PET-OMAD-S (machine-learned potential) run on InZnCuTi (#47) finished: incompressibility = 110 GPa
PET-OMat-S (machine-learned potential) run on Zn4Mn (#229) (remark: not the ground state) finished: incompressibility = 53 GPa